LaMnAs in P4/nmm, (100) surface, 4.0 Å film by GGA-PBEsol (remark: doubtful) -> electronic DOS in a window of about ±0.2 eV centered on the Fermi energy 0.381 states/eV per atom, spin polarization around the Fermi energy 4.28 %
Ni2Cu2Al3 in C2/m, monoclinic, (001) facet, 11.7 Å film by GGA-PBE -> electronic DOS in a window of about ±0.2 eV centered on the Fermi energy 0.418 states/eV per atom
VZn3 in Pm-3m by GGA-PBEsol -> electronic DOS in a window of about ±0.2 eV centered on the Fermi energy 0.472 states/eV per atom, mean carrier speed at the Fermi energy 3.742 10⁵ m/s
Ga2PSb in P3m1 by GGA-PBEsol -> electronic DOS in a window of about ±0.2 eV centered on the Fermi energy 0.058 states/eV per atom